Simulation summary

Formula & Case & Method & Remark & Result \\
\hline
isolated neutral He–As diatomic system & ΔE = E$_{pair}$ − ΣE_atom, lowest electronic state identified & scalar-relativistic r²SCAN & not checked against measurements & interaction energy (1.3 Å apart) 4.455 eV; interaction energy (1.4 Å apart) 3.456 eV; interaction energy (1.5 Å apart) 2.843 eV; interaction energy (1.6 Å apart) 2.466 eV; interaction energy (1.8 Å apart) 1.759 eV; interaction energy (2 Å apart) 0.995 eV \\
an isolated pair of neutral F and Ne atoms & lowest electronic state found, relative to the separate atoms & scalar-relativistic CCSD(T) & not checked against measurements & interaction energy (1.3 Å apart) 6.112 eV; interaction energy (1.4 Å apart) 3.826 eV; interaction energy (1.5 Å apart) 2.397 eV; interaction energy (1.6 Å apart) 1.500 eV; interaction energy (1.8 Å apart) 0.579 eV; interaction energy (2 Å apart) 0.214 eV \\
isolated neutral Ne–Se diatomic system & ΔE = E$_{pair}$ − ΣE_atom, lowest electronic state identified & scalar-relativistic MP2 & not checked against measurements & interaction energy (1 Å apart) 51.73 eV; interaction energy (1.1 Å apart) 32.08 eV; interaction energy (1.2 Å apart) 20.41 eV; interaction energy (1.3 Å apart) 13.34 eV; interaction energy (1.4 Å apart) 8.984 eV; interaction energy (1.5 Å apart) 6.254 eV \\
isolated neutral F–Sb diatomic system & ΔE = E$_{pair}$ − ΣE_atom, lowest electronic state identified & scalar-relativistic Hartree-Fock & not checked against measurements & interaction energy (0.5 Å apart) 921.6 eV; interaction energy (0.6 Å apart) 519.6 eV; interaction energy (0.7 Å apart) 310.4 eV; interaction energy (0.8 Å apart) 195.5 eV; interaction energy (0.9 Å apart) 126.5 eV; interaction energy (1 Å apart) 77.75 eV \\
isolated neutral Zr–Cs diatomic system & ΔE = E$_{pair}$ − ΣE_atom, lowest electronic state identified & scalar-relativistic r²SCAN & not checked against measurements; r2SCAN's free Zr atom has a configuration that isn't the lowest in CCSD(T) & interaction energy (1.1 Å apart) 189.5 eV; interaction energy (1.2 Å apart) 131.3 eV; interaction energy (1.3 Å apart) 91.54 eV; interaction energy (1.4 Å apart) 63.44 eV; interaction energy (1.5 Å apart) 44.03 eV; interaction energy (1.6 Å apart) 30.55 eV \\
isolated neutral Cd–Xe diatomic system & ΔE = E$_{pair}$ − ΣE_atom, lowest electronic state identified & scalar-relativistic ωB97M-V & not checked against measurements & interaction energy (0.8 Å apart) 740.0 eV; interaction energy (0.9 Å apart) 473.9 eV; interaction energy (1 Å apart) 301.6 eV; interaction energy (1.1 Å apart) 193.9 eV; interaction energy (1.2 Å apart) 127.0 eV; interaction energy (1.3 Å apart) 85.04 eV \\
isolated neutral N–Sb diatomic system & ΔE = E$_{pair}$ − ΣE_atom, lowest electronic state identified & scalar-relativistic ωB97M-V & not checked against measurements & interaction energy (0.15 Å apart) 11635.5 eV; interaction energy (0.2 Å apart) 6754.6 eV; interaction energy (0.25 Å apart) 4186.1 eV; interaction energy (0.3 Å apart) 2747.5 eV; interaction energy (0.35 Å apart) 1904.4 eV; interaction energy (0.4 Å apart) 1376.7 eV \\
isolated neutral Zn–In diatomic system & ΔE = E$_{pair}$ − ΣE_atom, lowest electronic state identified & scalar-relativistic r²SCAN & not checked against measurements & interaction energy (0.3 Å apart) 9109.6 eV; interaction energy (0.35 Å apart) 6104.3 eV; interaction energy (0.4 Å apart) 4271.0 eV; interaction energy (0.45 Å apart) 3071.1 eV; interaction energy (0.5 Å apart) 2188.1 eV; interaction energy (0.6 Å apart) 1167.8 eV \\
isolated neutral P–Sr diatomic system & ΔE = E$_{pair}$ − ΣE_atom, lowest electronic state identified & scalar-relativistic MP2 & not checked against measurements & interaction energy (1.8 Å apart) 5.008 eV; interaction energy (2 Å apart) 1.742 eV; interaction energy (2.2 Å apart) 0.277 eV \\
isolated neutral Co–Lu diatomic system & ΔE = E$_{pair}$ − ΣE_atom, lowest electronic state identified & scalar-relativistic Hartree-Fock & not checked against measurements & interaction energy (1.3 Å apart) 31.19 eV; interaction energy (1.4 Å apart) 20.86 eV; interaction energy (1.5 Å apart) 14.92 eV; interaction energy (1.6 Å apart) 11.16 eV; interaction energy (1.8 Å apart) 6.046 eV; interaction energy (2 Å apart) 3.129 eV \\
isolated neutral As–Pd diatomic system & ΔE = E$_{pair}$ − ΣE_atom, lowest electronic state identified & scalar-relativistic Hartree-Fock & not checked against measurements & interaction energy (0.7 Å apart) 708.4 eV; interaction energy (0.8 Å apart) 437.7 eV; interaction energy (0.9 Å apart) 276.4 eV; interaction energy (1 Å apart) 173.7 eV; interaction energy (1.1 Å apart) 106.8 eV; interaction energy (1.2 Å apart) 65.90 eV \\
isolated neutral Ar–I diatomic system & ΔE = E$_{pair}$ − ΣE_atom, lowest electronic state identified & scalar-relativistic r²SCAN & not checked against measurements & interaction energy (1.2 Å apart) 86.91 eV; interaction energy (1.3 Å apart) 59.87 eV; interaction energy (1.4 Å apart) 41.43 eV; interaction energy (1.5 Å apart) 29.04 eV; interaction energy (1.6 Å apart) 20.70 eV; interaction energy (1.8 Å apart) 10.74 eV \\
isolated neutral Mo–Te diatomic system & ΔE = E$_{pair}$ − ΣE_atom, lowest electronic state identified & scalar-relativistic CCSD(T) & not checked against measurements & interaction energy (1.4 Å apart) 52.21 eV; interaction energy (1.5 Å apart) 34.43 eV; interaction energy (1.6 Å apart) 21.60 eV; interaction energy (1.8 Å apart) 7.262 eV; interaction energy (2 Å apart) 1.090 eV; interaction energy (2.2 Å apart) -1.520 eV \\
isolated neutral Ge–La diatomic system & ΔE = E$_{pair}$ − ΣE_atom, lowest electronic state identified & scalar-relativistic MP2 & not checked against measurements; less sure, as one determinant describes the pair poorly & interaction energy (0.8 Å apart) 511.2 eV; interaction energy (1.5 Å apart) 26.65 eV; interaction energy (1.6 Å apart) 17.01 eV \\
isolated neutral Au–Tl diatomic system & ΔE = E$_{pair}$ − ΣE_atom, lowest electronic state identified & scalar-relativistic CCSD(T) & not checked against measurements; lacks spin-orbit coupling, which matters here & interaction energy (1.2 Å apart) 165.5 eV; interaction energy (1.3 Å apart) 108.6 eV; interaction energy (1.4 Å apart) 71.46 eV; interaction energy (1.5 Å apart) 46.20 eV; interaction energy (1.6 Å apart) 29.06 eV; interaction energy (1.8 Å apart) 10.18 eV \\
isolated neutral Br–Os diatomic system & ΔE = E$_{pair}$ − ΣE_atom, lowest electronic state identified & scalar-relativistic LDA & not checked against measurements & interaction energy (0.8 Å apart) 545.5 eV; interaction energy (0.9 Å apart) 335.3 eV; interaction energy (1 Å apart) 208.4 eV \\